harmonic transition-state theory on r²SCAN+rVV10//rev-vdW-DF2 run on the reaction HCO* → CO* + H* on N/Ti-terminated TiN(100) (remark: the same calculation in rev-vdW-DF2 missed its lab check on barriers) finished: log10 of the forward rate constant in s⁻¹ (200 °C) = 9.7, log10 of the forward rate constant in s⁻¹ (300 °C) = 10.5, log10 of the forward rate constant in s⁻¹ (400 °C) = 11.1, log10 of the backward rate constant in s⁻¹ (300 °C, per site at unit coverages) = 10.0
harmonic transition-state theory on r²SCAN+rVV10//rev-vdW-DF2 run on reaction Rh(EtCp)* → Rh(cyclo[C(CHCH3)CHCHCHCH])* + H* on Rh(211) (remark: the same calculation in rev-vdW-DF2 missed its lab check on barriers; the slab's lower magnetic state isn't used) finished: log10 of the forward rate constant in s⁻¹ (200 °C) = 8.2, log10 of the forward rate constant in s⁻¹ (300 °C) = 9.0, log10 of the forward rate constant in s⁻¹ (400 °C) = 9.6, log10 of the backward rate constant in s⁻¹ (300 °C, per site at unit coverages) = 4.3
harmonic transition-state theory on rev-vdW-DF2 run on SiHCH3* → CH3* + SiH* reaction on silicon-terminated IrSi(011) (axes b < a < c) (remark: this method missed its lab check on barriers) finished: log10 of the forward rate constant in s⁻¹ (200 °C) = 3.8, log10 of the forward rate constant in s⁻¹ (300 °C) = 5.4, log10 of the forward rate constant in s⁻¹ (400 °C) = 6.4, log10 of the backward rate constant in s⁻¹ (300 °C, per site at unit coverages) = 5.4
harmonic transition-state theory on optB88-vdW//rev-vdW-DF2 run on the reaction cyclo[C(CHCH)CHCHCHCH]* + O* → cyclo[C(CHC)CHCHCHCH]* + OH* on Ru(10-11) (remark: the same calculation in rev-vdW-DF2 missed its lab check on barriers) finished: log10 of the forward rate constant in s⁻¹ (200 °C, per site at unit coverages) = -0.7, log10 of the forward rate constant in s⁻¹ (300 °C, per site at unit coverages) = 1.8, log10 of the forward rate constant in s⁻¹ (400 °C, per site at unit coverages) = 3.5, log10 of the backward rate constant in s⁻¹ (300 °C, per site at unit coverages) = 3.4
harmonic transition-state theory on r²SCAN+rVV10//rev-vdW-DF2 run on Al(CH2CHCH2)(C2H5)2(a) → Al(C2H5)2(a) + CH2CHCH2(a), IrAl(110), Al/Ir termination (remark: the same calculation in rev-vdW-DF2 missed its lab check on barriers) finished: log10 of the forward rate constant in s⁻¹ (200 °C) = 9.2, log10 of the forward rate constant in s⁻¹ (300 °C) = 9.9, log10 of the forward rate constant in s⁻¹ (400 °C) = 10.5, log10 of the backward rate constant in s⁻¹ (300 °C, per site at unit coverages) = 5.2, log10 of the reaction probability per collision from the gas (300 °C) = 0.0
harmonic transition-state theory on r²SCAN+rVV10//rev-vdW-DF2 run on reaction cyclo[CH(Si)CHCHCHCH]* → (Cp)* + Si* on Si-terminated C49-TiSi2(021) (axes a < c < b) (remark: the same calculation in rev-vdW-DF2 missed its lab check on barriers) finished: log10 of the forward rate constant in s⁻¹ (200 °C) = 5.9, log10 of the forward rate constant in s⁻¹ (300 °C) = 7.0, log10 of the forward rate constant in s⁻¹ (400 °C) = 7.8, log10 of the backward rate constant in s⁻¹ (300 °C, per site at unit coverages) = 7.9
harmonic transition-state theory on optB88-vdW//rev-vdW-DF2 run on SiH2I2(ads) → SiHI2(ads) + H(ads) on Si-terminated NiSi2(111) (remark: the same calculation in rev-vdW-DF2 missed its lab check on barriers) finished: log10 of the forward rate constant in s⁻¹ (200 °C) = 6.5, log10 of the forward rate constant in s⁻¹ (300 °C) = 7.7, log10 of the forward rate constant in s⁻¹ (400 °C) = 8.5, log10 of the backward rate constant in s⁻¹ (300 °C, per site at unit coverages) = 0.3, log10 of the reaction probability per collision from the gas (300 °C) = -3.9
harmonic transition-state theory on RPBE//rev-vdW-DF2 run on the reaction CH2N(CH2)NH2* → CH2NCH2* + NH2* on Ir(111) finished: log10 of the forward rate constant in s⁻¹ (200 °C) = 4.3, log10 of the forward rate constant in s⁻¹ (300 °C) = 6.2, log10 of the forward rate constant in s⁻¹ (400 °C) = 7.6, log10 of the backward rate constant in s⁻¹ (300 °C, per site at unit coverages) = 0.4
harmonic transition-state theory on r²SCAN+rVV10//rev-vdW-DF2 run on Co(CO)3(NO)(a) → Co(CO)2(NO)(a) + CO(a), CoAl(110), Al/Co termination (remark: the same calculation in rev-vdW-DF2 missed its lab check on barriers; the slab's lower magnetic state isn't used) finished: log10 of the forward rate constant in s⁻¹ (200 °C) = 11.1, log10 of the forward rate constant in s⁻¹ (300 °C) = 11.3, log10 of the forward rate constant in s⁻¹ (400 °C) = 11.4, log10 of the backward rate constant in s⁻¹ (300 °C, per site at unit coverages) = -2.8, log10 of the reaction probability per collision from the gas (300 °C) = 0.0
harmonic transition-state theory on rev-vdW-DF2 run on AlH(CH3)Cl* → Al(CH3)Cl* + H* on Al/Sc-terminated Al3Sc(111) (remark: this method missed its lab check on barriers) finished: log10 of the forward rate constant in s⁻¹ (200 °C) = 13.0, log10 of the forward rate constant in s⁻¹ (300 °C) = 13.1, log10 of the forward rate constant in s⁻¹ (400 °C) = 13.0, log10 of the backward rate constant in s⁻¹ (300 °C, per site at unit coverages) = 9.3, log10 of the reaction probability per collision from the gas (300 °C) = 0.0
harmonic transition-state theory on rev-vdW-DF2 run on the reaction NH* → H* + N* on Mo(110) (remark: this method missed its lab check on barriers) finished: log10 of the forward rate constant in s⁻¹ (200 °C) = 2.6, log10 of the forward rate constant in s⁻¹ (300 °C) = 4.5, log10 of the forward rate constant in s⁻¹ (400 °C) = 5.9, log10 of the backward rate constant in s⁻¹ (300 °C, per site at unit coverages) = 1.8
harmonic transition-state theory on rev-vdW-DF2 run on the reaction CH3CN* → CH2CN* + H* on Co/Si-terminated CoSi(100) (remark: this method missed its lab check on barriers) finished: log10 of the forward rate constant in s⁻¹ (200 °C) = 2.6, log10 of the forward rate constant in s⁻¹ (300 °C) = 4.4, log10 of the forward rate constant in s⁻¹ (400 °C) = 5.6, log10 of the backward rate constant in s⁻¹ (300 °C, per site at unit coverages) = 8.2, log10 of the reaction probability per collision from the gas (300 °C) = -1.1
harmonic transition-state theory on RPBE//rev-vdW-DF2 run on splitting of surface-bound MoO(OH)N into surface-bound MoO2N and one hydrogen adatom on the (001) face of beta-Mo2N terminated by molybdenum and nitrogen finished: log10 of the forward rate constant in s⁻¹ (200 °C) = -0.9, log10 of the forward rate constant in s⁻¹ (300 °C) = 1.3, log10 of the forward rate constant in s⁻¹ (400 °C) = 2.9, log10 of the backward rate constant in s⁻¹ (300 °C, per site at unit coverages) = -0.6
harmonic transition-state theory on r²SCAN+rVV10//rev-vdW-DF2 run on the reaction N2* → 2 N* on Si-terminated tetragonal MoSi2(112) (remark: the same calculation in rev-vdW-DF2 missed its lab check on barriers; the surface itself rearranges) finished: log10 of the forward rate constant in s⁻¹ (200 °C) = -1.6, log10 of the forward rate constant in s⁻¹ (300 °C) = 0.2, log10 of the forward rate constant in s⁻¹ (400 °C) = 1.5, log10 of the backward rate constant in s⁻¹ (300 °C, per site at unit coverages) = -12.9, log10 of the reaction probability per collision from the gas (300 °C) = -11.9
harmonic transition-state theory on r²SCAN+rVV10//rev-vdW-DF2 run on reaction Co(iPr-amd)* + H* → Co* + HiPr-amd* on Co(0001), HiPr-amd: N,N'-diisopropylacetamidine, iPr-amd: N,N'-diisopropylacetamidinate (remark: the same calculation in rev-vdW-DF2 missed its lab check on barriers; its magnetic state may differ from rev-vdW-DF2's; the saddle is only one stage's, and another may be higher; DFT didn't follow the whole path) finished: log10 of the forward rate constant in s⁻¹ (200 °C, per site at unit coverages) = -5.4, log10 of the forward rate constant in s⁻¹ (300 °C, per site at unit coverages) = -2.1, log10 of the forward rate constant in s⁻¹ (400 °C, per site at unit coverages) = 0.2, log10 of the backward rate constant in s⁻¹ (300 °C, per site at unit coverages) = 6.2
harmonic transition-state theory on RPBE//rev-vdW-DF2 run on *CH3CH2CHC → *CH3CHCHC + *H over W(110) finished: log10 of the forward rate constant in s⁻¹ (200 °C) = 9.8, log10 of the forward rate constant in s⁻¹ (300 °C) = 10.4, log10 of the forward rate constant in s⁻¹ (400 °C) = 10.8, log10 of the backward rate constant in s⁻¹ (300 °C, per site at unit coverages) = 6.8
harmonic transition-state theory on r²SCAN+rVV10//rev-vdW-DF2 run on the reaction CH3CH2CH* → CH3CH2C* + H* on Si-terminated ZrSi2(021) (axes c < a < b) (remark: the same calculation in rev-vdW-DF2 missed its lab check on barriers) finished: log10 of the forward rate constant in s⁻¹ (200 °C) = 5.3, log10 of the forward rate constant in s⁻¹ (300 °C) = 6.6, log10 of the forward rate constant in s⁻¹ (400 °C) = 7.5, log10 of the backward rate constant in s⁻¹ (300 °C, per site at unit coverages) = 2.6
harmonic transition-state theory on r²SCAN+rVV10//rev-vdW-DF2 run on the reaction HfCl4* + H* → HfCl3* + HCl* on Si-terminated HfSi(210) (axes b < c < a) (remark: the same calculation in rev-vdW-DF2 missed its lab check on barriers; a reactant or product has no intact minimum) finished: log10 of the forward rate constant in s⁻¹ (200 °C, per site at unit coverages) = -8.8, log10 of the forward rate constant in s⁻¹ (300 °C, per site at unit coverages) = -4.8, log10 of the forward rate constant in s⁻¹ (400 °C, per site at unit coverages) = -2.0
harmonic transition-state theory on optB88-vdW//rev-vdW-DF2 run on AlH(CH3)2F* + TaF4* -> Al(CH3)2F* + TaHF4* on Al-terminated Al3Ta (110) (remark: the same calculation in rev-vdW-DF2 missed its lab check on barriers; no saddle, as the path falls straight to the products) finished: log10 of the forward rate constant in s⁻¹ (200 °C, per site at unit coverages) = 6.6, log10 of the forward rate constant in s⁻¹ (300 °C, per site at unit coverages) = 7.5, log10 of the forward rate constant in s⁻¹ (400 °C, per site at unit coverages) = 8.1, log10 of the backward rate constant in s⁻¹ (300 °C, per site at unit coverages) = 10.1
harmonic transition-state theory on rev-vdW-DF2 run on Ta(NH3)I3* dissociation into TaI3* + NH3* on the nitrogen-terminated (10-11) surface of ε-TaN (remark: this method missed its lab check on barriers; only an estimate, as no saddle converged) finished: log10 of the forward rate constant in s⁻¹ (200 °C) = 7.5, log10 of the forward rate constant in s⁻¹ (300 °C) = 8.6, log10 of the forward rate constant in s⁻¹ (400 °C) = 9.5, log10 of the backward rate constant in s⁻¹ (300 °C, per site at unit coverages) = 1.7
harmonic transition-state theory on RPBE//rev-vdW-DF2 run on reaction Al(CH3CH(CH2)CH3)3I* → Al(CH3CH(CH2)CH3)2I* + CH3CH(CH2)CH3* on Al-terminated θ-CuAl2(001) (remark: only an estimate, as no saddle converged) finished: log10 of the forward rate constant in s⁻¹ (200 °C) = 10.8, log10 of the forward rate constant in s⁻¹ (300 °C) = 11.2, log10 of the forward rate constant in s⁻¹ (400 °C) = 11.5, log10 of the backward rate constant in s⁻¹ (300 °C, per site at unit coverages) = 6.1
harmonic transition-state theory on rev-vdW-DF2 run on reaction Ni(acac)2* + H* → Ni(acac)* + Hacac* on Ni/Si-terminated NiSi(111) precovered with 2.6 H per nm², 1.54 nm² cell, Hacac: acetylacetone (enol), acac: acetylacetonate (remark: this method missed its lab check on clean surfaces' barriers; the layer rearranges into a higher form than its reference, and a lower one may exist; only an estimate, as no saddle converged; may be too fast, as any rise to the separated fragments isn't counted) finished: log10 of the forward rate constant in s⁻¹ (200 °C, per site at unit coverages) = 0.2, log10 of the forward rate constant in s⁻¹ (300 °C, per site at unit coverages) = 2.2, log10 of the forward rate constant in s⁻¹ (400 °C, per site at unit coverages) = 3.6
harmonic transition-state theory on optB88-vdW//rev-vdW-DF2 run on dissociation of adsorbed Ti(CH3)Cl2 into adsorbed TiCl2 and CH3 on the Al-terminated Al3Ti(110) surface (remark: the same calculation in rev-vdW-DF2 missed its lab check on barriers) finished: log10 of the forward rate constant in s⁻¹ (200 °C) = 8.2, log10 of the forward rate constant in s⁻¹ (300 °C) = 9.1, log10 of the forward rate constant in s⁻¹ (400 °C) = 9.8, log10 of the backward rate constant in s⁻¹ (300 °C, per site at unit coverages) = 9.5
harmonic transition-state theory on rev-vdW-DF2 run on reaction Al(CH3CH(CH2)CH3)3* → Al(CH3CH(CH2)CH3)2* + CH3CH(CH2)CH3* on Al-terminated γ-TiAl(110) (remark: this method missed its lab check on barriers) finished: log10 of the forward rate constant in s⁻¹ (200 °C) = 12.8, log10 of the forward rate constant in s⁻¹ (300 °C) = 12.9, log10 of the forward rate constant in s⁻¹ (400 °C) = 12.9, log10 of the backward rate constant in s⁻¹ (300 °C, per site at unit coverages) = 8.0, log10 of the reaction probability per collision from the gas (300 °C) = 0.0